Calculated properties

PBE run on Mn2Co2C [P4/mmm] finished: net magnetic moment = 0.51 μB per atom
r2SCAN run on triclinic W₂RbCsO₆F₂ [P1, #1] finished: net magnetic moment = 0.00 μB per atom